Computed values

| Compound | Space group | System | Method | Result |
|---|---|---|---|---|
| Ca2SnRuO6 | P2_1/c, #14 | 119Sn Mössbauer parameters | r²SCAN | Sn isomer shift relative to CaSnO3 or SnO2 0.21 mm/s; Mössbauer quadrupole splitting of tin -0.57 mm/s; electric field gradient Vzz at Sn 6.60 ×10²¹ V/m²; ηQ(Sn) 0.45 |
| LaSnSb2 | P4/mmm | 119Sn Mössbauer spectrum | r2SCAN+rVV10 | Sn isomer shift relative to CaSnO3 or SnO2 2.71 mm/s; Mössbauer quadrupole splitting of tin -0.94 mm/s; electric field gradient Vzz at Sn 11.4 ×10²¹ V/m²; ηQ(Sn) 0.00 |
| CrSnSe2 | P2_1/m, #11 | 119Sn Mössbauer parameters | r2SCAN+rVV10 | Sn isomer shift relative to CaSnO3 or SnO2 3.09 mm/s; Mössbauer quadrupole splitting of tin -0.66 mm/s; electric field gradient Vzz at Sn 7.96 ×10²¹ V/m²; ηQ(Sn) 0.17 |
| La2ZnSnS5 | Cmc2_1, #36 | 119Sn Mössbauer parameters | r²SCAN | Sn isomer shift relative to CaSnO3 or SnO2 4.04 mm/s; Mössbauer quadrupole splitting of tin 0.15 mm/s; electric field gradient Vzz at Sn -1.84 ×10²¹ V/m²; ηQ(Sn) 0.12 |
| Na2MgSn2Se6 | C2/m, #12 | 119Sn Mössbauer parameters | r2SCAN+rVV10 | Sn isomer shift relative to CaSnO3 or SnO2 1.32 mm/s; Mössbauer quadrupole splitting of tin -0.29 mm/s; electric field gradient Vzz at Sn 3.45 ×10²¹ V/m²; ηQ(Sn) 0.08 |
| YSn | Pnma, #62 | 119Sn Mössbauer parameters | r²SCAN | Sn isomer shift relative to CaSnO3 or SnO2 1.87 mm/s; Mössbauer quadrupole splitting of tin 1.15 mm/s; electric field gradient Vzz at Sn -13.9 ×10²¹ V/m²; ηQ(Sn) 0.15 |
| FrSnSe2S | P-1, #2 | 119Sn Mössbauer parameters | r2SCAN+rVV10 | Sn isomer shift relative to CaSnO3 or SnO2 1.37 mm/s; Mössbauer quadrupole splitting of tin 0.56 mm/s; electric field gradient Vzz at Sn -6.52 ×10²¹ V/m²; ηQ(Sn) 0.45 |
| LaIr2SnGe | P4/nmm, #129 | 119Sn Mössbauer parameters | r²SCAN | Sn isomer shift relative to CaSnO3 or SnO2 1.52 mm/s; Mössbauer quadrupole splitting of tin 0.49 mm/s; electric field gradient Vzz at Sn -5.95 ×10²¹ V/m²; ηQ(Sn) 0.00 |
| Tl3MnSn2Se6 | C2/m | 119Sn Mössbauer spectrum | r2SCAN+rVV10 | Sn isomer shift relative to CaSnO3 or SnO2 2.12 mm/s; Mössbauer quadrupole splitting of tin -0.10 mm/s; electric field gradient Vzz at Sn 1.22 ×10²¹ V/m²; ηQ(Sn) 0.15 |
| Sc12Fe6Sn | Im-3, #204 | 119Sn Mössbauer parameters | r²SCAN | Sn isomer shift relative to CaSnO3 or SnO2 1.61 mm/s; Mössbauer quadrupole splitting of tin 0.00 mm/s |
| BaCaMgSn2 | I-4m2, #119 | 119Sn Mössbauer parameters | r²SCAN | Sn isomer shift relative to CaSnO3 or SnO2 1.92 mm/s; Mössbauer quadrupole splitting of tin 1.97 mm/s; electric field gradient Vzz at Sn -22.3 ×10²¹ V/m²; ηQ(Sn) 0.65 |
| Ba3Sn4Bi | I4/mcm, #140 | 119Sn Mössbauer parameters | r²SCAN | Sn isomer shift relative to CaSnO3 or SnO2 2.30 mm/s; Mössbauer quadrupole splitting of tin -0.62 mm/s; electric field gradient Vzz at Sn 7.38 ×10²¹ V/m²; ηQ(Sn) 0.29 |
| La2NiSn | Pnma, #62 | 119Sn Mössbauer parameters | r²SCAN | Sn isomer shift relative to CaSnO3 or SnO2 1.86 mm/s; Mössbauer quadrupole splitting of tin -0.23 mm/s; electric field gradient Vzz at Sn 2.71 ×10²¹ V/m²; ηQ(Sn) 0.31 |
| Mg2ZrIn4Sn | I4/mmm, #139 | 119Sn Mössbauer parameters | r²SCAN | Sn isomer shift relative to CaSnO3 or SnO2 2.86 mm/s; Mössbauer quadrupole splitting of tin -0.18 mm/s; electric field gradient Vzz at Sn 2.19 ×10²¹ V/m²; ηQ(Sn) 0.00 |
| Ba3SnCl8 | I4/mmm, #139 | 119Sn Mössbauer parameters | r2SCAN+rVV10 | Sn isomer shift relative to CaSnO3 or SnO2 4.38 mm/s; Mössbauer quadrupole splitting of tin 0.00 mm/s; electric field gradient Vzz at Sn 0.021 ×10²¹ V/m²; ηQ(Sn) 0.00 |
| Ta3Ru4Sn | Pmmm | 119Sn Mössbauer spectrum | r²SCAN | Sn isomer shift relative to CaSnO3 or SnO2 1.29 mm/s; Mössbauer quadrupole splitting of tin -0.53 mm/s; electric field gradient Vzz at Sn 5.99 ×10²¹ V/m²; ηQ(Sn) 0.65 |
| Ce2SnO2 | I4/mmm, #139 | 119Sn Mössbauer parameters | r²SCAN | Sn isomer shift relative to CaSnO3 or SnO2 2.16 mm/s; Mössbauer quadrupole splitting of tin 2.06 mm/s; electric field gradient Vzz at Sn -24.8 ×10²¹ V/m²; ηQ(Sn) 0.00 |
| MgRuSn | P4/nmm | 119Sn Mössbauer spectrum | r²SCAN | Sn isomer shift relative to CaSnO3 or SnO2 1.73 mm/s; Mössbauer quadrupole splitting of tin 0.27 mm/s; electric field gradient Vzz at Sn -3.22 ×10²¹ V/m²; ηQ(Sn) 0.00 |
| K2AgSnCl8 | P-1 | 119Sn Mössbauer spectrum | r2SCAN+rVV10 | Sn isomer shift relative to CaSnO3 or SnO2 0.69 mm/s; Mössbauer quadrupole splitting of tin -0.56 mm/s; electric field gradient Vzz at Sn 6.66 ×10²¹ V/m²; ηQ(Sn) 0.30 |
| MgSnF4 | Cmc2_1, #36 | 119Sn Mössbauer parameters | r²SCAN | Sn isomer shift relative to CaSnO3 or SnO2 3.80 mm/s; Mössbauer quadrupole splitting of tin 1.59 mm/s; electric field gradient Vzz at Sn -19.2 ×10²¹ V/m²; ηQ(Sn) 0.12 |
| Sr3Al2Sn2 | Immm | 119Sn Mössbauer spectrum | r²SCAN | Sn isomer shift relative to CaSnO3 or SnO2 1.82 mm/s; Mössbauer quadrupole splitting of tin 0.43 mm/s; electric field gradient Vzz at Sn -4.99 ×10²¹ V/m²; ηQ(Sn) 0.47 |
| Sn(HF2)F3 | C2/c, #15 | 119Sn Mössbauer parameters | r2SCAN+rVV10 | Sn isomer shift relative to CaSnO3 or SnO2 -0.13 mm/s; Mössbauer quadrupole splitting of tin 2.09 mm/s; electric field gradient Vzz at Sn -24.3 ×10²¹ V/m²; ηQ(Sn) 0.48 |
| Sr5Sn2Sb6 | Pbam, #55 | 119Sn Mössbauer parameters | r2SCAN+rVV10 | Sn isomer shift relative to CaSnO3 or SnO2 1.93 mm/s; Mössbauer quadrupole splitting of tin 0.27 mm/s; electric field gradient Vzz at Sn -3.12 ×10²¹ V/m²; ηQ(Sn) 0.47 |
| Sr2SnSe3F2 | Pnma | 119Sn Mössbauer spectrum | r²SCAN | Sn isomer shift relative to CaSnO3 or SnO2 1.58 mm/s; Mössbauer quadrupole splitting of tin 1.13 mm/s; electric field gradient Vzz at Sn -13.3 ×10²¹ V/m²; ηQ(Sn) 0.42 |